First-principles data

According to Stillinger-Weber (force field), CdHg₄S₂Se₃ (space group I-4m2) (remark: without LO-TO splitting) has a highest-frequency Γ mode without LO–TO splitting of 362 1/cm.

At the r²SCAN+rVV10 level, neutral V_Ba (next to 9 O) in Ba₂CrFO₃ (space group P4/nmm) (28-atom simulation cell) shows a total spin magnetic moment of the cell of 10 μ_B and a largest on-site spin moment of 2.402 μ_B.

At the DFT (r2SCAN) level, the (001) surface of NbCuSn (space group Pnma) (11.8 Å film) shows a surface energy σ of 1.56 J/m^2.

At the hybrid DFT (HSE06) level, MgHfO₃ (magnesium hafnate) (space group R-3) shows a calculated largest energy gap near the Fermi level of 6.759 eV and a calculated HOMO-LUMO energy gap ΔE_HL of 6.759 eV.

According to PET-OMat-S (machine-learned potential), CrMnRuSb (chromium manganese ruthenium antimonide) (space group F-43m) has a Hill shear modulus of 61.82 GPa, a polycrystalline Young's modulus (Hill) of 159.4 GPa, a C11 of 171.2 GPa, a C12 of 103.8 GPa, a C44 of 92.72 GPa and a Hill-averaged Poisson ratio of 0.289.

According to AM05, Mo_Ta in Ti-Ta-Co-Al compound TiTaCo₂Al₄ (space group Pmm2) (1-in-4 replacement) has an average DOS within approximately ±0.4 eV of the Fermi level of 0.544 states/eV per atom.

According to hybrid DFT (HSE06), LiLuPtGe (lithium lutetium platinum germanide) (space group F-43m) has a volume of 16.5 Å^3/atom.

At the hybrid DFT (HSE06) level, La3Co2Ga3 (space group C2/m) (remark: doubtful: it includes the strain energy of another functional's geometry) shows a formation energy of -0.37 eV/atom.